crystal	space group	functional	magnetic moment per atom [μ_B/atom]
CrMn5Ru2	C2	r²SCAN	0.00
Cs4NaCe3Se8	R-3m	r2SCAN+rVV10	0.06
Ti6Al2Ge	P-62m	r²SCAN	0.00
NaEuHfNbO6	F-43m	r²SCAN	0.70
VPt2	Cmcm	r²SCAN	0.00
FeMoSbO6	P42nm	r2SCAN+U	0.00
YCo2Ga2	P4/nmm	r²SCAN	0.00
MoNi12Zn3	P4/mmm	r²SCAN	0.00
Cu2MgInS4	I-42m	r²SCAN	0.06
Li2CuRuF8	Cmmm	r2SCAN+U	0.00
C12H10MnN2O6	C2/c	r2SCAN+rVV10	0.00
CsK4Cu3F12	Im-3	r²SCAN	0.10
Ca2CuTeO6	P21/c	r2SCAN+U	0.00
Np2Rh3Ir3	Pmmm	r²SCAN	0.00
NaSr2PuTe4	P2/m	r2SCAN+rVV10	0.00
Ag2AsO4	Fddd	r²SCAN	0.14
Rb2VCl5F	I4mm	r2SCAN+U+rVV10	0.00
Ba3YU2O9	Cm	r2SCAN+U	0.00
MnPd5Bi	P4/mmm	r²SCAN	0.66
Sr2EuRhO6	P21/c	r²SCAN	0.40
Ba2BePuS5	Cmc21	r2SCAN+rVV10	0.44
Ca2YMn3O9	Pnma	r2SCAN+U	0.67
TlAgMnI4	I-4	r2SCAN+U+rVV10	0.00
LaCeGeCl2	P3m1	r2SCAN+rVV10	0.00
Na3LiNiSeO6	C2	r2SCAN+U	0.17
MnSn2Te4	C2/m	r2SCAN+rVV10	0.00
TlCuCoCl5	P1	r2SCAN+U+rVV10	0.00
Rb2TaBr4F2	C2/m	r2SCAN+rVV10	0.00
half-Heusler TiFeSb	-	r²SCAN	0.33
Ag3Ni2PtO6	C2/m	r2SCAN+U	0.25
MgMnVF6	P42nm	r2SCAN+U	0.22
BaLa2Mn2O7	I4/mmm	r2SCAN+U	0.67